## monoclinic Ag2GeS3 (space group #9), Cd on the Ag site (site 1 of 2), 1/12 substitution
DFT (PBEsol) results
calculated E_LUMO − E_HOMO: 0.000 eV

## monoclinic Si6Ge5Sn (space group #6), B on the Si site (site 4 of 6), 1/24 substitution
hybrid DFT (HSE06) results
calculated E_LUMO − E_HOMO: 0.000 eV

## monoclinic SrO6Br2 (space group #9), N on the O site (site 6 of 6), 1/24 substitution
DD-RSH-CAM results
calculated E_LUMO − E_HOMO: 5.251 eV
M_tot per cell: 1 μB
largest atomic spin magnetic moment: 0.642 μB

## Pb3SnSe4 (space group Cmmm), Au substituting for Pb (site 1 of 2), 1 in 12
hybrid DFT (HSE06) results
calculated E_LUMO − E_HOMO: 0.000 eV

## triclinic Sn2SiGe3 (space group #1), P on the Ge site (site 3 of 6), 1/12 substitution
DFT (r2SCAN) results
calculated E_LUMO − E_HOMO: 0.000 eV

## rhombohedral RbZn2BO3Br2 (space group #155), neutral B vacancy, 36-atom simulation cell
DFT (PBEsol) results
calculated E_LUMO − E_HOMO: 0.166 eV

## chalcopyrite ZnSnP2 (space group I-42d), Co substituting for Sn, 1 in 8
HSE12 results
calculated E_LUMO − E_HOMO: 0.000 eV
M_tot per cell: 1 μB
largest atomic spin magnetic moment: 1.931 μB

## trigonal Hg5ZnS3Se3 (space group #156), Sb on the S site (site 3 of 3), 1/9 substitution
hybrid DFT (HSE06) results
calculated E_LUMO − E_HOMO: 0.000 eV

## monoclinic Ga3N2P (space group #8), Sb on the N site (site 3 of 4), 1/12 substitution
DFT-LDA results
calculated E_LUMO − E_HOMO: 0.115 eV

## trigonal Mg2SiO4 (space group #164), Ir on the Mg site (site 1 of 2), 1/12 substitution
HSE12 results
calculated E_LUMO − E_HOMO: 2.744 eV
M_tot per cell: 1 μB
largest atomic spin magnetic moment: 0.823 μB

## rhombohedral HgIn4P4S (space group #160), Ge on the In site (site 2 of 4), 1/16 substitution
DFT-LDA results
calculated E_LUMO − E_HOMO: 0.000 eV

## orthorhombic La3CuO6 (space group #36), neutral O vacancy (site 2 of 4), 40-atom simulation cell
hybrid DFT (HSE06) results
calculated E_LUMO − E_HOMO: 2.025 eV
M_tot per cell: 6 μB
largest atomic spin magnetic moment: 0.952 μB

## stannite Cu2CdSnSe4 (space group #121), Na on the Cu site, 1/8 substitution
hybrid DFT (HSE06) results
calculated E_LUMO − E_HOMO: 0.718 eV

## triclinic K2MgH4Cr2O10 (space group #2), As on the O site (site 3 of 5), 1/20 substitution
hybrid DFT (HSE06) results
calculated E_LUMO − E_HOMO: 1.429 eV
M_tot per cell: 1 μB
largest atomic spin magnetic moment: 0.241 μB

## SrZnBiSb (space group C2/m), neutral Sb-on-Bi antisite, 32-atom cell
DFT-LDA results
calculated E_LUMO − E_HOMO: 0.000 eV

## trigonal Pu2O2S (space group #164), neutral O vacancy, 30-atom simulation cell
DFT (PBEsol) results
calculated E_LUMO − E_HOMO: 0.000 eV

## monoclinic Sb2STe2 (space group #8), neutral S vacancy (6-fold site), 30-atom simulation cell
HSE06+D3(BJ) results
calculated E_LUMO − E_HOMO: 0.138 eV

## D019 Ti3Al
DFT-LDA results
calculated E_LUMO − E_HOMO: 0.000 eV

## Cu4Hf3Sn4 (space group I-42m), neutral Cu vacancy, 33-atom cell
hybrid DFT (HSE06) results
calculated E_LUMO − E_HOMO: 0.000 eV

## stannite Cu2ZnGeSe4 (space group #121)
DFT (r2SCAN) results
calculated E_LUMO − E_HOMO: 0.092 eV

## orthorhombic YSc6GaN8 (space group #25), neutral N interstitial, 32-atom simulation cell
optPBE-vdW results
calculated E_LUMO − E_HOMO: 0.000 eV

## Ga7HgP4As4 (space group P1), close pair
MS1 results
calculated E_LUMO − E_HOMO: 0.000 eV

## trigonal Sr3Cu2Zn2Sb4 (space group #164), Hg on the Zn site, 1/6 substitution
r²SCAN+D3(BJ)-ATM results
calculated E_LUMO − E_HOMO: 0.000 eV

## tetragonal Ge3Si5 (space group #121), neutral Si vacancy (next to 4 Si), 64-atom simulation cell
DFT (PBEsol) results
calculated E_LUMO − E_HOMO: 0.000 eV